Si3GeN4O2 (P1) was studied in r2SCAN, where its highest zone-center phonon frequency of the computed cell equals 1074 cm-1 and its formation energy referenced to the Cmc21 phases of Si₂N₂O and Ge₂N₂O equals 1.914 meV atom⁻¹.

Within HSE06, Cs4Cu4TeSe3 (Cm) is found to have a highest zone-center phonon frequency of the computed cell of 316.4 cm-1 and a formation energy referenced to the Cmcm phases of CsCuSe and CsCuTe of 4.071 meV atom⁻¹.

Within PBEsol, Cs₂FrI₃Cl₆ (C2/m, no. 12) is found to have a highest zone-center phonon frequency of the computed cell of 264.5 cm-1 and a formation energy referenced to the R-3m phases of FrICl₂ and CsICl₂ of 0.137 meV atom⁻¹.

Within PET-MAD-S 1.6 (machine-learned potential), InCuAuY (Imm2, no. 44) is found to have a highest zone-center phonon frequency of the computed cell of 168.5 cm-1.

AgPt₄Sr (F-43m, no. 216) was studied in PBEsol, where its highest zone-center phonon frequency of the computed cell equals 231.5 cm-1, its ν_VRH equals 0.323, its longitudinal wave velocity of the polycrystalline aggregate equals 4.081 km/s, its v_t (polycrystal) equals 2.086 km/s and its Debye temperature derived from elastic moduli equals 265.2 K.

Within LDA, PbB₂S₃F₂ (P31m, no. 157) is found to have a highest zone-center phonon frequency of the computed cell of 1011 cm-1.

Within PBEsol+D3(BJ), BeZn3S4 (P-43m) is found to have a highest zone-center phonon frequency of the computed cell of 530.8 cm-1, a ν_VRH of 0.302, a longitudinal wave velocity of the polycrystalline aggregate of 5.967 km/s, a v_t (polycrystal) of 3.176 km/s and a Debye temperature derived from elastic moduli of 407.7 K.

Within PBEsol, GaIn₂P₂Sb (P1, no. 1) is found to have a highest zone-center phonon frequency of the computed cell of 343.0 cm-1.

Cd₂Ca₃Se₄Te (Cm, no. 8) was studied in PBEsol, where its highest zone-center phonon frequency of the computed cell equals 201.9 cm-1.

Within vdW-DF3-opt2, ordered Zn₀.₅Hg₀.₅Se (Cmmm, no. 65) is found to have a highest zone-center phonon frequency of the computed cell of 209.4 cm-1 and a formation energy referenced to the P42/mnm phases of HgSe and ZnSe of 14.74 meV atom⁻¹.

Within MACE-MPA-0 (machine-learned potential), Ta5Mo (P4/mmm) is found to have a highest zone-center phonon frequency of the computed cell of 203.5 cm-1.

AgAl (P4/nmm) was studied in EAM (force field), where its highest zone-center phonon frequency of the computed cell equals 236.5 cm-1.

Within r2SCAN+D3(BJ), CuSe₂O₅ (C2/c, no. 15) (remark: not the ground state; doubtful: the cells may be in different spin or electronic states, so their differences needn't come from the stated change) is found to have a highest zone-center phonon frequency of the computed cell of 868.0 cm-1.

Within SevenNet-0 (machine-learned potential), MnMoV₂ (P4/mmm, no. 123) is found to have a highest zone-center phonon frequency of the computed cell of 250.7 cm-1.

Within r2SCAN+D3(BJ), InScCl₄Br₂ (C2, no. 5) is found to have a highest zone-center phonon frequency of the computed cell of 313.4 cm-1 and a formation energy referenced to the C2/m phases of ScCl₂Br and InCl₂Br of 10.45 meV atom⁻¹.

Ga₄Zr₃HfSb₄ (I4mm, no. 107) was studied in PET-OMAD-S (machine-learned potential), where its highest zone-center phonon frequency of the computed cell equals 217.5 cm-1.

CsLi2F3 (I4/mmm) was studied in PBEsol, where its highest zone-center phonon frequency of the computed cell equals 427.4 cm-1.

Rh₃InSrBaO₈ (R3m, no. 160) was studied in r2SCAN, where its highest zone-center phonon frequency of the computed cell equals 589.2 cm-1.

Sn₃Pb₃Se₂S₄ (P1, no. 1) was studied in rVV10, where its highest zone-center phonon frequency of the computed cell equals 214.0 cm-1 and its formation energy referenced to the R3m phases of PbSnSe₂ and PbSnS₂ equals 4.520 meV atom⁻¹.

rock-salt CdO was studied in r2SCAN+rVV10, where its highest zone-center phonon frequency of the computed cell equals 404.4 cm-1.

MgS (P4₂/mnm, no. 136) (at a pressure of 2 GPa) was studied in PBEsol, where its highest zone-center phonon frequency of the computed cell equals 388.4 cm-1.

SbAsTeSe2 (Cm) was studied in rVV10, where its highest zone-center phonon frequency of the computed cell equals 211.7 cm-1 and its formation energy referenced to the C2/m phases of SbAsTe₃ and SbAsSe₃ equals -4.630 meV atom⁻¹.

Within SOGGA11-X, KRb₂CsI₄ (Cmmm, no. 65) is found to have a highest zone-center phonon frequency of the computed cell of 105.7 cm-1 and a formation energy referenced to the Cmmm phases of Rb₃KI₄ and Cs₃KI₄ of -0.839 meV atom⁻¹.

Within SevenNet-0 (machine-learned potential), ZrCaGeO₅ (C2/c, no. 15) is found to have a highest zone-center phonon frequency of the computed cell of 809.4 cm-1.